RbTl2ZnCl5 (I4/mcm); r2SCAN+rVV10; electron effective mass mn* (density of states): 0.74 m₀; NC (300 K): 1.6e+19 cm^-3; CB1–CB2 separation: 0.16 eV; hole eff. mass: 1.1 m₀; hole DOS mass mdh: 3.4 m₀; effective valence band density of states (300 K): 1.6e+20 cm^-3